First-principles data

crystal & case & method & remark & ¹⁷O quadrupole coupling C_Q (eQV_zz/h) [MHz] & η (EFG) \\
\hline
low-density amorphous InGaZnO4 (5.53 g/cm³) & O atom (bonded to 2 In, 1 Ga and 1 Zn; 3.21 Å from the defect) at an O vacancy (charge 0; the missing O was bonded to 1 In, 1 Ga and 2 Zn; nearest metals In at 1.9 Å, Zn at 2.0 Å, Zn at 2.2 Å, Ga at 2.3 Å and Zn at 3.6 Å) & DFT-r2SCAN & such values missed their lab check; a learned potential made the glass & 4.49 & 0.55 \\